The (100) surface plane of PbSiC2 (#122) was studied in r2SCAN, where its valence band maximum below the vacuum level equals 4.82 eV.

The (001) surface plane of Cd2SiAs2Br2 (#115) was studied in r²SCAN+rVV10, where its valence band maximum below the vacuum level equals 5.87 eV.

The (100) surface plane of Pb2Mn3O8 (#12) was studied in r²SCAN+U+rVV10, where its valence band maximum below the vacuum level equals 5.06 eV.

The (0001) surface of InSe (R-3m) was studied in r2SCAN, where its valence band maximum below the vacuum level equals 6.05 eV.